First-principles data

At the anisotropic Eliashberg theory in r2SCAN level, Ba3ZnGa (Amm2, No. 38) (spin-orbit: if heavy) shows a superconducting transition temperature from anisotropic Eliashberg theory in r2SCAN, including any correction for spin-orbit coupling of 0.3 K.

At the r2SCAN+rVV10 level, YWN2 (Pnma, No. 62) (remark: without scattering by electrons; metallic, and in good metals electrons carry most of the heat; the lattice part leaves out scattering by electrons, so may be too high) shows a BTE-calculated LTC along the a axis at 300 K using r2SCAN of 19.54 W m-1 K-1, a κ_lat,b (300 K, BTE, r2SCAN) of 37.57 W m-1 K-1, a κL along c at 300 K (r2SCAN-BTE) of 18.70 W m-1 K-1, an average lattice thermal conductivity κL at 300 K without isotope scattering (Boltzmann transport equation, r2SCAN) of 25.82 W m-1 K-1 and a r2SCAN Boltzmann-transport lattice thermal conductivity κl along the best-conducting direction at 300 K of 37.57 W m-1 K-1.